| crystal | space group | case | method | median ħω of optical transitions [eV] |
|---|---|---|---|---|
| ZnCdVN3 | #8 | fixed ZnCdTaN3 cell | PBEsol | 3.898 |
| Rb2TeO2F4 | #87 | - | HLE16 | 12.01 |
| wurtz-stannite Cu2CdSiS4 | - | pressurized to 5 GPa | r²SCAN | 5.985 |
| YAlPAs | Cm | on the lattice of SbAlPAs | r²SCAN | 3.301 |